| crystal | space group | functional | magnetization M [μ_B/atom] |
|---|---|---|---|
| VCo | P4/nmm | AM05 | 0.4 |